Simulation summary

compound	symmetry	method	density of states within about 0.4 eV of the Fermi level [states/eV per atom]
La2Pd2Pt2AgGa3	#24	mBEEF	0.542
Ti8Ge4AlSnPb2	C2/m	LDA+SOC	0.657